DFT results

Crystal, Symmetry, Case, Theory, Relative DMFT spectral weight of the magnetic ions at the poorer gap edge (taken as 0 for no gap or a gap set by a wide band) [%]
Na3NiO3, Cmc21, "double counting: following, kelvin: 600", PBEsol+DMFT at 600 K with no U on the anions, 44